{"formula": "bare Ru(0001) vs. methylated amorphous SiO2 standing in for SiOCH, σ(Si-CH3) = 2.8 nm⁻², σ(OH) = 1.4 nm⁻²", "case": "initial uptake of tricarbonyl(2,3-dimethylbutadiene)ruthenium after the inhibitor 3-hexyne (100 Pa; a layer with a one-molecule gap in each cell wherever it stays), precursor gas at 10 Pa", "xc": "transition-state theory on optB88-vdW//r2SCAN+rVV10 (no better than guessing on published processes)", "remark": "r2SCAN+rVV10 missed its lab check on sticking probabilities; first steps on ideal surfaces, not a film's selectivity; one patch of a glass that a learned potential made; the limits are for a further step that takes 1 s or no time; the slab may have a lower form; this approach missed its lab check on selectivity; uptake on Ru(0001) is rough; uptake on SiOCH may be too low", "lower limit of log10 of the uptake rate on Ru(0001) over that on SiOCH (250 °C)": -5.5, "lower limit of log10 of the uptake rate on Ru(0001) over that on SiOCH (350 °C)": -4.6, "upper limit of log10 of the uptake rate on Ru(0001) over that on SiOCH (250 °C)": -3.6, "upper limit of log10 of the uptake rate on Ru(0001) over that on SiOCH (350 °C)": -2.1}